Calculated properties

* NiSnS2 (P-3m1): DFT-PBEsol mass per unit volume 5.827 g/cm3, ⟨dNN⟩ 2.477 Å, length of lattice vector a 3.509 Å, unit cell dimension c 6.456 Å, mean distance between the tin site and the 8 closest atoms 2.970 Å
* In2Al2BN5 (R3m): DFT-PBE mass per unit volume 5.133 g/cm3, ⟨dNN⟩ 1.844 Å, length of lattice vector a 3.204 Å, unit cell dimension c 39.79 Å, mean distance between the indium site and the 4 closest atoms 2.110 Å
* CuMg (Pm-3m): DFT-PBEsol mass per unit volume 4.874 g/cm3, ⟨dNN⟩ 2.689 Å, length of lattice vector a 3.105 Å, mean distance between the magnesium site and the 8 closest atoms 2.689 Å
* tungsten phosphide (WP) (P-6m2): DFT-PBE mass per unit volume 12.17 g/cm3, ⟨dNN⟩ 2.468 Å, length of lattice vector a 3.246 Å, unit cell dimension c 3.212 Å, mean distance between the phosphorus site and the 6 closest atoms 2.468 Å; vs experiment: WP (MnP-type, Pnma): density 12.3 g/cm³
* tellurium dichloride (TeCl2) (P4_2/mnm): r2SCAN+D3(BJ) mass per unit volume 2.817 g/cm3, ⟨dNN⟩ 2.629 Å, unit cell dimension c 3.719 Å, mean distance between the chlorine site and the 2 closest atoms 2.629 Å
* Al2S2Te (I4_1md): DFT (r2SCAN) mass per unit volume 3.178 g/cm3, ⟨dNN⟩ 2.336 Å, length of lattice vector a 7.104 Å, unit cell dimension c 10.17 Å, mean distance between the aluminum site and the 4 closest atoms 2.366 Å
* ZrSiC2 (P6_3mc): DFT-PBE mass per unit volume 4.429 g/cm3, ⟨dNN⟩ 1.983 Å, length of lattice vector a 3.313 Å, unit cell dimension c 11.30 Å, mean distance between the zirconium site and the 4 closest atoms 2.158 Å
* bcc silver: DFT-PBE mass per unit volume 9.968 g/cm3, ⟨dNN⟩ 2.858 Å, length of lattice vector a 3.300 Å, mean distance between the silver site and the 8 closest atoms 2.858 Å; vs experiment: Ag (cubic close-packed, Fm-3m): density 10.5 g/cm³
* cubic perovskite lead titanate: DFT-PBEsol mass per unit volume 8.346 g/cm3, ⟨dNN⟩ 2.123 Å, length of lattice vector a 3.921 Å, mean distance between the lead site and the 12 closest atoms 2.773 Å; vs experiment: a = 3.964 Å (cubic perovskite, cubic phase); PbTiO3 (P4mm): density 7.72 g/cm³ (ceramic)
* strontium hexaboride (SrB6) (Pm-3m): DFT (r2SCAN) mass per unit volume 3.439 g/cm3, ⟨dNN⟩ 1.902 Å, length of lattice vector a 4.191 Å, mean distance between the strontium site and the 24 closest atoms 3.084 Å; vs experiment: density 3.39 g/cm³, a = 4.19 Å (cubic hexaboride)
* LaLuNi2O6 (Imm2), ferromagnetic (110) planes stacked antiferromagnetically: DFT-PBEsol mass per unit volume 8.295 g/cm3, ⟨dNN⟩ 1.988 Å
* germanium (Ge) (Ia-3): DFT-PBEsol mass per unit volume 5.780 g/cm3, ⟨dNN⟩ 2.454 Å, length of lattice vector a 6.937 Å, mean distance between the germanium site and the 4 closest atoms 2.483 Å; vs experiment: density 5846 kg/m³ (δ, cubic, metastable, decompressed from high pressure), a = 6.932 Å (BC8, 298 K, metastable, recovered from high pressure, powder X-ray diffraction)
* HfZr3Si8 (C222): DFT-PBE mass per unit volume 5.663 g/cm3, ⟨dNN⟩ 2.657 Å, length of lattice vector a 5.099 Å, unit-cell parameter b 8.968 Å, unit cell dimension c 8.680 Å, average first-shell bond length around the Zr site 2.948 Å
* Ti2RhAl (P4/mmm): DFT-PBE mass per unit volume 6.008 g/cm3, ⟨dNN⟩ 2.718 Å, length of lattice vector a 3.269 Å, unit cell dimension c 5.837 Å, mean distance between the rhodium site and the 8 closest atoms 2.702 Å
* CsYZr2O6 (P4/mmm): DFT-PBE mass per unit volume 5.745 g/cm3, ⟨dNN⟩ 2.231 Å, length of lattice vector a 4.165 Å, unit cell dimension c 8.336 Å, mean distance between the zirconium site and the 6 closest atoms 2.102 Å
* W3VSe8 (P3m1): PBE+D3(BJ) mass per unit volume 8.635 g/cm3, ⟨dNN⟩ 2.521 Å, length of lattice vector a 3.291 Å, unit cell dimension c 25.31 Å, mean distance between the tungsten site and the 6 closest atoms 2.536 Å